According to r2SCAN, tetragonal intermetallic HfTaGa6 [P4/mmm, #123] has a nearest-neighbour spacing d(Ga–Ga) of 2.70 Å, a distance between the nearest hafnium and gallium atoms of 2.70 Å and a distance between the nearest tantalum and gallium atoms of 2.70 Å.
According to r2SCAN, hexagonal CKO5Pu [P6_3/mmc, #194] has an electron effective mass m_n* (density of states) of 14 mₑ, an effective density of states at the conduction band edge at 300 K of 1.3e+21 per cm³, an energy separation to the next conduction band of the same spin of 0.00 eV, a hole effective mass m_h* of 43 mₑ, a density of states effective mass of holes of 30 mₑ and an effective valence band density of states (300 K) of 4.1e+21 per cm³.